TASK predicts that WPt4S7Se3 (P3m1) has a computed band gap of 0.00 eV.

HSE06+D3 predicts that CTe2 (Pbcn) (+1.6% equibiaxial strain in (001)) has a lattice constant a of 6.734 Å, a lattice constant b of 8.708 Å, a lattice constant c of 8.071 Å, a density of 3.750 g/cm³, a mean distance to the nearest neighbour of 1.895 Å and a shortest distance from C to its first shell of neighbours of 1.895 Å.